| compound | symmetry | theory | result | measured |
|---|---|---|---|---|
| SnBi2Sb2Te7 | P-3m1 | PBE+D3(BJ) | softest optical mode frequency at q = 0 (negative if unstable) 19.99 cm⁻¹ | - |
| C | R-3 | PBE | softest optical mode frequency at q = 0 (negative if unstable) 710.3 cm⁻¹; average electronic part of the relative permittivity 7.250; orientationally averaged refractive index in the long-wavelength limit 2.693; extraordinary minus ordinary refractive index -0.050 | C (diamond, Fd-3m): electronic permittivity 5.7, refractive index 2.42 (visible light); C (graphite, P63/mmc): size of the birefringence 0.5 (single crystal) |